1. LaMg2Ga (space group Cmcm): r2SCAN meta-GGA nearest-neighbour bond length d(Mg–Ga) 2.84 Å, nearest-neighbour bond length d(La–Ga) 3.21 Å
2. LaPt6B2 (space group P6/mmm): r2SCAN meta-GGA nearest-neighbour bond length d(Pt–B) 2.14 Å, nearest-neighbour bond length d(La–Pt) 3.13 Å
3. LiCaTa2O6F (space group Imma): r2SCAN meta-GGA nearest-neighbour bond length d(Ta–O) 1.96 Å, nearest-neighbour bond length d(Li–F) 2.19 Å, nearest-neighbour bond length d(Ca–F) 2.29 Å
4. KAgPu2Cl8 (space group P2/m): r2SCAN+U nearest-neighbour bond length d(Pu–Cl) 2.68 Å, nearest-neighbour bond length d(Ag–Cl) 2.70 Å, nearest-neighbour bond length d(K–Cl) 3.03 Å